Computed values

O vacancy with added S near the amorphous Al2O3/amorphous InGaZnO4 interface, 0.7 Å into the amorphous InGaZnO4 from interface 2 by DFT-HSE06 (remark: one site in one model; a lower structure may be missing; includes a wider rearrangement of the stack; an unsure charge correction; not checked against measurements) → passivation reaction energy (negative if exothermic) exchanging atoms with orthorhombic S8 (Fermi level at mid-gap of amorphous InGaZnO4) -1.02 eV, passivation reaction energy (negative if exothermic) from H2S, releasing H2 (Fermi level at mid-gap of amorphous InGaZnO4) -0.59 eV
O vacancy with added S near the amorphous HfO2/amorphous InGa3Zn2O8 interface, 0.2 Å into the amorphous HfO2 from interface 1 by DFT-HSE06 (remark: one site in one model; includes a wider rearrangement of the stack; a lower structure may be missing; not checked against measurements) → passivation reaction energy (negative if exothermic) exchanging atoms with orthorhombic S8 (Fermi level at mid-gap of amorphous InGa3Zn2O8) -1.83 eV, passivation reaction energy (negative if exothermic) from H2S, releasing H2 (Fermi level at mid-gap of amorphous InGa3Zn2O8) -1.41 eV
O vacancy with added S near the amorphous Al2O3/amorphous In3GaZn2O8 interface, 0.4 Å into the amorphous Al2O3 from interface 1 by DFT-HSE06 (remark: one site in one model; a lower structure may be missing; the passivant doesn't stay bonded at the defect; its depth differs with its charge; not checked against measurements) → passivation reaction energy (negative if exothermic) exchanging atoms with orthorhombic S8 (Fermi level at mid-gap of amorphous In3GaZn2O8) 1.30 eV, passivation reaction energy (negative if exothermic) from H2S, releasing H2 (Fermi level at mid-gap of amorphous In3GaZn2O8) 1.73 eV
an O vacancy with added S near the interface of SiO2 on Si3N4, 0.2 Å into the amorphous Si3N4 from interface 1 by DFT-r2SCAN (remark: one site in one model; not checked against measurements) → passivation reaction energy (negative if exothermic) exchanging atoms with orthorhombic S8 (Fermi level at mid-gap of amorphous Si3N4) -1.45 eV, passivation reaction energy (negative if exothermic) from H2S, releasing H2 (Fermi level at mid-gap of amorphous Si3N4) -1.17 eV
V_O + S near the interface of a-SiO2 on a-InGaZnO4 (model 2), 0.5 Å into the amorphous InGaZnO4 from interface 2 by HISS (remark: one site in one model; the defect moves or rebonds away from this site; a lower structure may be missing; not checked against measurements) → passivation reaction energy (negative if exothermic) exchanging atoms with orthorhombic S8 (Fermi level at mid-gap of amorphous InGaZnO4) 2.08 eV, passivation reaction energy (negative if exothermic) from H2S, releasing H2 (Fermi level at mid-gap of amorphous InGaZnO4) 2.58 eV
O vacancy with added S near the amorphous Al2O3/amorphous InGaZn4O7 interface, 0.1 Å into the amorphous Al2O3 from interface 1 by DFT-r2SCAN (remark: one site in one model; a nearby site is lower; a lower state of another sort isn't counted; a lower structure may be missing; includes a wider rearrangement of the stack; not checked against measurements) → passivation reaction energy (negative if exothermic) exchanging atoms with orthorhombic S8 (Fermi level at mid-gap of amorphous InGaZn4O7) 0.25 eV, passivation reaction energy (negative if exothermic) from H2S, releasing H2 (Fermi level at mid-gap of amorphous InGaZn4O7) 0.53 eV
a Si dangling bond (backed by two Ge and one O) with added S near the interface of HfO2/SiO2 on Si0.75Ge0.25(001) strained to Si, 0.4 Å into the Si0.75Ge0.25 from interface 4, the lower (001) face of Si0.75Ge0.25 against SiO2 by HISS (remark: one site in one model; the site was built around H, so may be tight; a lower structure may be missing; not checked against measurements) → passivation reaction energy (negative if exothermic) exchanging atoms with orthorhombic S8 (Fermi level at mid-gap of Si0.75Ge0.25) -1.58 eV, passivation reaction energy (negative if exothermic) from H2S, releasing H2 (Fermi level at mid-gap of Si0.75Ge0.25) -1.08 eV